* GaF₃(011̄2) surface at its five-coordinated site, top Ga atom (originally bonded to 5 F) carrying 3 OH (the surface has 3 F fewer), 2.01 nm² surface cell: r²SCAN+rVV10 net Bader charge on the Ga atom 2.12 e, total Bader charge of the ligands -1.88 e, outward movement of the Ga atom 0.02 Å, shortest bond distance from the Ga atom to the surface 1.88 Å, number of surface bonds retained by the Ga atom 2
* GaN(0001), with three Cl for every four top Ga atoms, top Ga atom (originally bonded to 3 N and 2 Cl) carrying 2 acac (the surface has 2 Cl fewer), 1.05 nm² cell: r²SCAN+rVV10 (remark: a state may be metastable; the polar slab has an unscreened field) net Bader charge on the Ga atom 1.97 e, total Bader charge of the ligands -1.27 e, outward movement of the Ga atom 3.34 Å, shortest bond distance from the Ga atom to the surface 2.36 Å, number of surface bonds retained by the Ga atom 2